Relaxed structures from a DFT study of the reaction SiHCl3* → SiHCl2* + Cl* on Si-terminated PtSi(011) (axes b < a < c) precovered with 5.1 F per nm²

They can include metastable forms and reference structures, such as a clean host or a free molecule. Learned potentials proposed many of the starting structures, and made any amorphous part.

A slab (F8Pt48Si48), relaxed in rev-vdW-DF2 with the first 48 atoms held:
104
Lattice="13.2958 0 0 -5.9615 11.8844 0 0 0 27.5" pbc="T T F"
Si 6.135 1.099 6
Si 12.101 1.52 6
Si 1.321 4.07 6
Si 7.286 4.491 6
Si -3.494 7.041 6
Si 2.472 7.462 6
Si 4.988 10.012 6
Si -2.342 10.433 6
Pt 3.877 0.831 6.859
Pt 8.06 2.352 6.859
Pt -0.938 3.802 6.859
Pt 3.245 5.323 6.859
Pt 7.544 6.773 6.859
Pt -1.569 8.294 6.859
Pt 2.729 9.744 6.859
Pt 6.912 11.265 6.859
Pt 10.164 0.376 7.21
Pt 1.167 1.826 7.21
Pt 5.35 3.347 7.21
Pt 9.648 4.797 7.21
Pt 0.535 6.318 7.21
Pt 4.834 7.768 7.21
Pt -4.279 9.289 7.21
Pt 0.019 10.739 7.21
Si 7.906 0.108 8.069
Si 10.422 2.658 8.069
Si 3.091 3.079 8.069
Si 5.607 5.629 8.069
Si -1.723 6.051 8.069
Si 0.793 8.601 8.069
Si 6.758 9.022 8.069
Si -4.021 11.572 8.069
Si 4.608 0.151 9.099
Si 7.124 2.701 9.099
Si -0.206 3.122 9.099
Si 2.31 5.672 9.099
Si 8.275 6.093 9.099
Si -2.505 8.643 9.099
Si 3.461 9.065 9.099
Si 5.977 11.615 9.099
Pt 0.567 0.984 9.958
Pt 4.866 2.433 9.958
Pt 9.049 3.955 9.958
Pt 0.051 5.405 9.958
Pt 4.234 6.926 9.958
Pt 8.533 8.376 9.958
Pt -0.58 9.897 9.958
Pt 3.719 11.347 9.958
Pt 6.938 0.468 10.27
Pt 11.177 1.955 10.27
Pt 2.124 3.439 10.271
Pt 6.363 4.926 10.27
Pt -2.69 6.41 10.27
Pt 1.548 7.897 10.27
Pt 5.791 9.381 10.27
Pt -3.267 10.868 10.27
Si 2.852 1.295 11.078
Si 8.935 1.643 11.078
Si -1.963 4.266 11.078
Si 4.121 4.615 11.078
Si 6.519 7.237 11.078
Si -0.694 7.586 11.078
Si 1.705 10.208 11.078
Si 7.787 10.557 11.079
Si -0.454 1.202 12.29
Si 5.522 1.617 12.29
Si 8.027 4.174 12.29
Si 0.708 4.588 12.289
Si 3.213 7.145 12.289
Si 9.19 7.559 12.29
Si -1.602 10.116 12.29
Si 4.376 10.531 12.29
Pt 10.496 0.954 13.072
Pt 1.536 2.38 13.072
Pt 5.682 3.925 13.072
Pt 10.019 5.351 13.072
Pt 0.867 6.895 13.072
Pt 5.204 8.321 13.072
Pt -3.947 9.867 13.072
Pt 0.39 11.293 13.071
Pt 3.568 0.414 13.167
Pt 7.828 1.888 13.167
Pt -1.246 3.385 13.167
Pt 3.014 4.859 13.167
Pt 7.236 6.356 13.167
Pt -1.8 7.83 13.168
Pt 2.422 9.328 13.167
Pt 6.681 10.802 13.168
Si 1.302 0.141 14.106
Si 3.786 2.711 14.106
Si 9.784 3.112 14.105
Si -1.028 5.682 14.106
Si 4.969 6.083 14.106
Si 7.453 8.653 14.107
Si 0.155 9.054 14.105
Si 2.639 11.624 14.105
F 1.047 0.274 15.683
F 4.021 2.541 15.682
F 9.528 3.245 15.682
F -0.794 5.513 15.682
F 4.715 6.214 15.683
F 7.689 8.481 15.682
F -0.102 9.188 15.681
F 2.872 11.456 15.682
